Calculated properties

InPt₃Sc₄ [P4/mmm]; DFT-r2SCAN; ε″ (interband, 0.5 eV) 74; ε″ (interband, 0.75 eV) 36; ε″ (interband, 1 eV) 22; ε″ (interband, 1.25 eV) 12; ε″ (interband, 1.5 eV) 7.7; ε″ (interband, 2 eV) 6.0
SnNi₄Lu [F4̄3m]; DFT-r2SCAN; ε″ (interband, 3 eV) 13; ε″ (interband, 5 eV) 10
Y6RuGa2 [P-62m]; DFT-r2SCAN; ε″ (interband, 3 eV) 16; ε″ (interband, 5 eV) 7.5
IrGdRb₂O₆ [Fm3̄m]; DFT-r2SCAN; ε″ (interband, 0.5 eV) 1.5; ε″ (interband, 0.75 eV) 19; ε″ (interband, 1 eV) 4.3; ε″ (interband, 1.25 eV) 1.1; ε″ (interband, 1.5 eV) 1.3; ε″ (interband, 2 eV) 10
NdNiSi2 [Cmcm]; DFT-r2SCAN; ε″ (interband, 3 eV) 14; ε″ (interband, 5 eV) 9.5
TiSc₄As₅ [I4/m]; DFT-r2SCAN; ε″ (interband, 3 eV) 13; ε″ (interband, 5 eV) 9.1
Zr₆CO₂N₃ [C2/m]; DFT-r2SCAN; ε″ (interband, 3 eV) 3.5; ε″ (interband, 5 eV) 2.7
In₂NiTb [Cmcm]; DFT-r2SCAN; ε″ (interband, 0.5 eV) 44; ε″ (interband, 0.75 eV) 27; ε″ (interband, 1 eV) 31; ε″ (interband, 1.25 eV) 26; ε″ (interband, 1.5 eV) 30; ε″ (interband, 2 eV) 19
InMnRh₂ [P4/mmm]; DFT-r2SCAN; ε″ (interband, 3 eV) 11; ε″ (interband, 5 eV) 8.4
ZnAu₄Ca₂Ge₃ [P4̄m2]; DFT-r2SCAN; ε″ (interband, 0.5 eV) 69; ε″ (interband, 0.75 eV) 43; ε″ (interband, 1 eV) 21; ε″ (interband, 1.25 eV) 18; ε″ (interband, 1.5 eV) 17; ε″ (interband, 2 eV) 14
In₄Rh₅Mo [P4/mmm]; DFT-r2SCAN; ε″ (interband, 3 eV) 14; ε″ (interband, 5 eV) 7.6
Al₄Pd₃MgSr₂ [P4̄m2]; DFT-r2SCAN; ε″ (interband, 3 eV) 3.8; ε″ (interband, 5 eV) 4.3
GaZnV [P4/nmm]; DFT-r2SCAN; ε″ (interband, 3 eV) 26; ε″ (interband, 5 eV) 9.2
SnAgTb [P6₃mc]; DFT-r2SCAN; ε″ (interband, 0.5 eV) 3.1; ε″ (interband, 0.75 eV) 5.1; ε″ (interband, 1 eV) 19; ε″ (interband, 1.25 eV) 15; ε″ (interband, 1.5 eV) 15; ε″ (interband, 2 eV) 33
SrPdAgGa2 [I-4m2]; DFT-r2SCAN; ε″ (interband, 0.5 eV) 61; ε″ (interband, 0.75 eV) 34; ε″ (interband, 1 eV) 28; ε″ (interband, 1.25 eV) 24; ε″ (interband, 1.5 eV) 18; ε″ (interband, 2 eV) 11
Y2NiZn16 [R3m]; DFT-r2SCAN; ε″ (interband, 0.5 eV) 128; ε″ (interband, 0.75 eV) 64; ε″ (interband, 1 eV) 40; ε″ (interband, 1.25 eV) 29; ε″ (interband, 1.5 eV) 26; ε″ (interband, 2 eV) 20
AlRuY₄ [C2/c]; DFT-r2SCAN; ε″ (interband, 3 eV) 12; ε″ (interband, 5 eV) 5.9
Pd3In2Sb [Cmcm]; DFT-r2SCAN; ε″ (interband, 0.5 eV) 99; ε″ (interband, 0.75 eV) 61; ε″ (interband, 1 eV) 39; ε″ (interband, 1.25 eV) 20; ε″ (interband, 1.5 eV) 13; ε″ (interband, 2 eV) 11
Zn₅AuRh₄ [P4/mmm]; DFT-r2SCAN; ε″ (interband, 3 eV) 9.6; ε″ (interband, 5 eV) 5.6
WRh4Ir2 [C2/m]; DFT-r2SCAN; ε″ (interband, 0.5 eV) 214; ε″ (interband, 0.75 eV) 127; ε″ (interband, 1 eV) 89; ε″ (interband, 1.25 eV) 74; ε″ (interband, 1.5 eV) 56; ε″ (interband, 2 eV) 38
Al₅CuNi₆ [Immm]; DFT-r2SCAN; ε″ (interband, 0.5 eV) 42; ε″ (interband, 0.75 eV) 10; ε″ (interband, 1 eV) 7.3; ε″ (interband, 1.25 eV) 7.7; ε″ (interband, 1.5 eV) 7.9; ε″ (interband, 2 eV) 9.1
GaSc₆P₂Se₃ [C2/m]; DFT-r2SCAN; ε″ (interband, 3 eV) 8.2; ε″ (interband, 5 eV) 8.6
Y2IrPdAl4 [Amm2]; DFT-r2SCAN; ε″ (interband, 0.5 eV) 48; ε″ (interband, 0.75 eV) 35; ε″ (interband, 1 eV) 24; ε″ (interband, 1.25 eV) 20; ε″ (interband, 1.5 eV) 21; ε″ (interband, 2 eV) 18
Zn₅AgNi₂Mg₂ [P4/mbm]; DFT-r2SCAN; ε″ (interband, 0.5 eV) 133; ε″ (interband, 0.75 eV) 71; ε″ (interband, 1 eV) 42; ε″ (interband, 1.25 eV) 27; ε″ (interband, 1.5 eV) 22; ε″ (interband, 2 eV) 15